DFT results

crystal, system, theory, remark, "electron affinity (EA) based on the bulk conduction band edge, averaged over the top and bottom surfaces [eV]"
"slab model of the monoclinic HfO2 (-101) surface (P21/c, free-standing, 5 cation layers)", uncovered surfaces, r2SCAN+rVV10, not checked against measurements; the k-mesh can miss a band edge, 2.58